NaTbSe2 [R-3m], at 600 K by r2SCAN+rVV10 → lattice thermal conductivity 1.8 W/(m K), isotopically pure lattice thermal conductivity 1.8 W/(m K), lattice thermal conductivity in 100 nm grains 1.6 W/(m K), lattice thermal diffusivity 1.1 mm²/s, isochoric heat capacity 1.62 MJ/(m³ K), heat capacity weighted anharmonic linewidth percent of frequency 4.6
HfTi2Ni4Sb4 [I-42m], at 300 K by r2SCAN meta-GGA → lattice thermal conductivity 8.9 W/(m K), isotopically pure lattice thermal conductivity 9.0 W/(m K), lattice thermal conductivity in 100 nm grains 4.6 W/(m K), lattice thermal diffusivity 4.3 mm²/s, isochoric heat capacity 2.05 MJ/(m³ K), heat capacity weighted anharmonic linewidth percent of frequency 0.55
AuBiO2 [#11], at 300 K by r2SCAN+rVV10 → lattice thermal conductivity 5.0 W/(m K), isotopically pure lattice thermal conductivity 5.0 W/(m K), lattice thermal conductivity in 100 nm grains 3.3 W/(m K), lattice thermal diffusivity 2.4 mm²/s, isochoric heat capacity 2.07 MJ/(m³ K), heat capacity weighted anharmonic linewidth percent of frequency 2.8
CdHgTeSe [#160], at 300 K by r2SCAN+rVV10 → lattice thermal conductivity 0.91 W/(m K), isotopically pure lattice thermal conductivity 0.91 W/(m K), lattice thermal conductivity in 100 nm grains 0.72 W/(m K), lattice thermal diffusivity 0.71 mm²/s, isochoric heat capacity 1.28 MJ/(m³ K), heat capacity weighted anharmonic linewidth percent of frequency 7.3
defect chalcopyrite zinc aluminum selenide, at 600 K by r2SCAN meta-GGA → lattice thermal conductivity 4.4 W/(m K), isotopically pure lattice thermal conductivity 4.5 W/(m K), lattice thermal conductivity in 100 nm grains 2.7 W/(m K), lattice thermal diffusivity 2.6 mm²/s, isochoric heat capacity 1.67 MJ/(m³ K), heat capacity weighted anharmonic linewidth percent of frequency 1.8
D1a Ni4Mo, at 600 K by r2SCAN meta-GGA (remark: metallic, and in good metals electrons carry most of the heat; by r2SCAN, their part is 22 W/(m K) at 300 K; the lattice part leaves out scattering by electrons, so may be too high) → lattice thermal conductivity (a) 8.9 W/(m K), lattice thermal conductivity (b) 8.9 W/(m K), lattice thermal conductivity (c) 10 W/(m K)
Sr4GeN4 [P21/c], at 600 K by r2SCAN meta-GGA → lattice thermal conductivity (a) 1.4 W/(m K), lattice thermal conductivity (b) 1.1 W/(m K), lattice thermal conductivity (c) 1.1 W/(m K)
MgBa2SeO6 [#225], at 600 K by r2SCAN meta-GGA → lattice thermal conductivity 4.2 W/(m K), isotopically pure lattice thermal conductivity 4.2 W/(m K), lattice thermal conductivity in 100 nm grains 3.1 W/(m K), lattice thermal diffusivity 1.4 mm²/s, isochoric heat capacity 3.08 MJ/(m³ K), heat capacity weighted anharmonic linewidth percent of frequency 5.4
Cu2CrS4 [P-42m], at 600 K by r2SCAN+rVV10 → lattice thermal conductivity (a) 5.5 W/(m K), lattice thermal conductivity (b) 5.5 W/(m K), lattice thermal conductivity (c) 0.93 W/(m K)
AlMg2AgSe4 [#121], at 300 K by r2SCAN+rVV10 → lattice thermal conductivity 2.6 W/(m K), isotopically pure lattice thermal conductivity 2.6 W/(m K), lattice thermal conductivity in 100 nm grains 1.5 W/(m K), lattice thermal diffusivity 1.7 mm²/s, isochoric heat capacity 1.52 MJ/(m³ K), heat capacity weighted anharmonic linewidth percent of frequency 2.0
CoSr2LiN2 [#136], at 600 K by r2SCAN meta-GGA → lattice thermal conductivity (a) 4.8 W/(m K), lattice thermal conductivity (b) 4.8 W/(m K), lattice thermal conductivity (c) 3.1 W/(m K)
Sr6SeS5 [#12], at 600 K by r2SCAN+rVV10 → lattice thermal conductivity (a) 4.1 W/(m K), lattice thermal conductivity (b) 3.8 W/(m K), lattice thermal conductivity (c) 4.2 W/(m K)